Simulation summary

Q: What does LAK on r2SCAN geometries give for an In atom (bonded to 6 O at 2.15 to 2.49 Å) in amorphous In$_{2}$O$_{3}$ (defect-free quenched configuration #6) (remark: such values missed their lab check, which had only other elements; a learned potential made the glass)?
A: The quadrupole coupling C_Q of ¹¹⁵In is 166 MHz.

Q: What does DFT-r2SCAN give for an In atom (bonded to 5 O; 3.97 Å from the defect) at two interstitial H from a split H2 (charge 0; as one H on metal and a hydroxyl; the metals nearest to either H are Zn at 1.6 Å, Zn at 1.7 Å, In at 2.6 Å, Zn at 2.6 Å and In at 2.6 Å) in amorphous ternary oxide containing indium and zinc in a mole ratio of 2 to 1 (remark: such values missed their lab check, which had only other elements; a learned potential made the glass)?
A: The quadrupole coupling C_Q of ¹¹⁵In is -66 MHz and the field-gradient asymmetry η is 0.36.

Q: What does LAK on r2SCAN geometries give for an In atom (bonded to 5 O; to 4 O without the defect; 2.66 Å from the defect) at interstitial H (charge +1; as a hydroxyl; nearest metals Zn at 2.2 Å, In at 2.6 Å, In at 2.7 Å, In at 2.7 Å and In at 2.9 Å) in amorphous In-Zn oxide (In:Zn = 1:1) (remark: such values missed their lab check, which had only other elements; a learned potential made the glass)?
A: The quadrupole coupling C_Q of ¹¹⁵In is -340 MHz.

Task: estimate the HSE06 on r2SCAN geometries result for an In atom (bonded to 6 O; 3.96 Å from the defect) at an O vacancy holding one H (charge -1; as H on metal; the missing O was bonded to 3 In; nearest metals In at 1.7 Å, In at 2.0 Å, In at 2.3 Å, In at 2.9 Å and Zn at 3.4 Å) in amorphous ternary oxide containing indium and zinc in a mole ratio of 5 to 1 (remark: such values missed their lab check, which had only other elements; a learned potential made the glass; the structure isn't a minimum in HSE06; it may ionize in a larger cell; metals trap two of the electrons, and in HSE06 such forms are almost never as stable as charge +1).
Answer: quadrupole coupling C_Q of ¹¹⁵In -244 MHz

Task: estimate the DFT-r2SCAN result for an In atom (bonded to 5 O; to 6 O without the defect; 3.91 Å from the defect) at interstitial H (charge +1; as a hydroxyl; nearest metals In at 2.5 Å, In at 2.6 Å, In at 2.7 Å, Ga at 2.8 Å and Ga at 2.8 Å) in amorphous ternary oxide containing indium and gallium in a mole ratio of 1 to 1 (remark: such values missed their lab check, which had only other elements; a learned potential made the glass; includes a lasting rearrangement of the glass).
Answer: quadrupole coupling C_Q of ¹¹⁵In 313 MHz and field-gradient asymmetry η 0.40

Q: What does LAK on r2SCAN geometries give for an In atom (bonded to 5 O; to 6 O without the defect; 3.70 Å from the defect) at an O vacancy holding two H (charge +2; as one H on metal and a hydroxyl; the missing O was bonded to 1 In, 1 Ga and 1 Zn; nearest metals Zn at 1.9 Å, Ga at 1.9 Å, In at 2.3 Å, Ga at 3.3 Å and In at 3.7 Å) in amorphous 3:2:1 indium-gallium-zinc oxide (remark: such values missed their lab check, which had only other elements; a learned potential made the glass)?
A: The quadrupole coupling C_Q of ¹¹⁵In is 131 MHz.